formula; space group; case; functional; remark; result
Si; Fd-3m, #227; V on an interstitial site at the Shockley partial with a 90° angle between Burgers vector and dislocation line, Burgers vector 1/6⟨112⟩, line along ⟨110⟩, glide plane (111), core structure: glide set, with the single-period reconstruction, one defect per 15.4 Å of line; r2SCAN meta-GGA; not checked against measurements; "transition level above the bulk valence band (+2/+1, at the core) 0.13 eV; transition level above the bulk valence band (+1/0, at the core) 0.26 eV; transition level above the bulk valence band (+2/+1, in the bulk) 0.21 eV; transition level above the bulk valence band (+1/0, in the bulk) 0.57 eV"
AlAs; F-43m, #216; zinc interstitial at the Al-core 30-degree Shockley partial, Burgers vector 1/6⟨112⟩, line along ⟨110⟩, glide plane (111), core structure: glide set, with its core atoms paired along the line, one defect per 16.1 Å of line; r2SCAN meta-GGA; "not checked against measurements; includes the potential of a charged line, which depends on the cell"; "transition level above the bulk valence band (+2/+1, at the core) 1.07 eV; transition level above the bulk valence band (+1/0, at the core) 1.23 eV"
InP; F-43m, #216; vacancy on the P sublattice at the P core of the perfect 60° dislocation, Burgers vector 1/2⟨110⟩, line along ⟨110⟩, glide plane (111), core structure: glide set, with a 5/7 ring and a single period, one defect per 16.7 Å of line; HSE06 on r2SCAN geometries; "not checked against measurements; includes the potential of a charged line, which depends on the cell"; transition level above the bulk valence band (+1/-1, at the core) 1.09 eV
AsB; F-43m, #216; beryllium interstitial at the B-core 30-degree Shockley partial, Burgers vector 1/6⟨112⟩, line along ⟨110⟩, glide plane (111), core structure: glide set, with its core atoms paired along the line, one defect per 13.5 Å of line; r2SCAN meta-GGA; not checked against measurements; "transition level above the bulk valence band (+2/+1, in the bulk) 0.86 eV; transition level above the bulk valence band (+1/0, in the bulk) 1.22 eV"